Simulation summary

Crystal, Symmetry, Theory, Wannier-Mott exciton binding energy [eV], Wannier-Mott exciton radius [angstrom]
gamma′-GaSe, -, the Wannier-Mott model (on r²SCAN's masses and permittivity), 0.024, 42.9
Ga2TeS2, I41md, the Wannier-Mott model (on r²SCAN's masses and permittivity), 0.0887, 13.2
Ga₂TeSe₂, Cc, the Wannier-Mott model (on r²SCAN's masses and permittivity), 0.0133, 58.0
orthorhombic BaSi₂, Pnma, the Wannier-Mott model (on r²SCAN's masses and permittivity), 0.046, 15.3